r2SCAN run on zinc [R3̄m], Cd(Zn) center (site 1 of 2), doped with 16.7% cadmium finished: lattice parameter a = 2.891 Å, c-axis lattice parameter = 19.41 Å, average bond length at the dopant site (12 nearest neighbors) = 2.901 Å, ΔV/V (per-atom volumes) = 9.908 %
HSE06 run on Rh2O3(II)-type aluminium oxide, Te(Al) center, doped with 12.5% tellurium finished: lattice parameter a = 7.156 Å, b lattice parameter = 4.988 Å, c-axis lattice parameter = 5.069 Å, average bond length at the dopant site (6 nearest neighbors) = 2.307 Å, ΔV/V (per-atom volumes) = 9.264 %